{"formula": "orthorhombic SiI3At", "sg": "Pmn21", "case": "at p = 4 GPa", "xc": "HSE06+D3", "theoretical band gap [eV]": 2.27}
{"formula": "orthorhombic Mn2FeGe3", "sg": "Cmmm", "xc": "PBEsol", "remark": "without LO-TO splitting", "highest zone-center phonon [cm-1]": 320}
{"formula": "monoclinic ordered Sc0.75In0.25N", "sg": "C2/c", "case": "(001) in-plane biaxial strain of +3%, no out-of-plane cell relaxation", "xc": "mBJ", "theoretical smallest direct gap [eV]": 1.917}
{"formula": "rhombohedral PdCu", "sg": "R-3m", "xc": "HSE06", "density of states within about 0.2 eV of the Fermi level [states/eV per atom]": 0.289, "mean Fermi velocity [10⁵ m/s]": 10.26}
{"formula": "monoclinic SnGe2Br6", "sg": "C2/m", "xc": "LDA", "formation energy [eV/atom]": -0.90}
{"formula": "CuMoSe4", "sg": "P-1", "xc": "PBEsol", "bulk modulus [GPa]": 72}
{"formula": "trigonal Pt2PdMn3", "sg": "P3m1", "case": "collinear AFM, moments changing sign from one (11-20) plane to the next", "xc": "vdW-DF-C09", "density of states within about 0.4 eV of the Fermi level [states/eV per atom]": 0.949, "largest spin moment on one atom [μB]": 3.538}
{"formula": "tetragonal BaSrCaFeO6", "sg": "I-4m2", "xc": "PBEsol", "volume [Å³/atom]": 13.2}
{"formula": "monoclinic Pd2Cd", "sg": "C2/m", "xc": "PET-OMat-S (machine-learned potential)", "formation energy [eV/atom]": -0.32}
{"formula": "rhombohedral CaTe", "sg": "R-3m", "xc": "rev-vdW-DF2", "hole mass (harmonic mean over directions) [m_e]": 0.619}
{"formula": "orthorhombic VPd5", "sg": "Cmmm", "case": "-0.8% (100) biaxial strain", "xc": "MEAM (force field)", "energy relative to the unstrained cell [meV/atom]": 1.100, "mean in-plane stress, positive in tension [GPa]": -1.508}
{"formula": "W4MoGe3", "sg": "I4/mcm", "case": "on the lattice of Nb4MoGe3", "xc": "HSE06", "density of states within about 0.4 eV of the Fermi level [states/eV per atom]": 0.496}
{"formula": "trigonal Ti3TaIn2C2", "sg": "P3m1", "xc": "PET-MAD-S 1.6 (machine-learned potential)", "remark": "without LO-TO splitting", "highest zone-center phonon [cm-1]": 629}
{"formula": "Co4PtRh3", "sg": "R3m", "xc": "r2SCAN", "remark": "doubtful", "volume [Å³/atom]": 12.8}
{"formula": "V2AgO6", "sg": "P-1", "case": "at 4 GPa", "xc": "r2SCAN", "magnetic moment [μB/atom]": 0.02}
{"formula": "tetragonal Nb2MnIn", "sg": "P4/mmm", "case": "-1.5% (001) biaxial strain", "xc": "PBEsol", "volume [Å³/atom]": 16.3}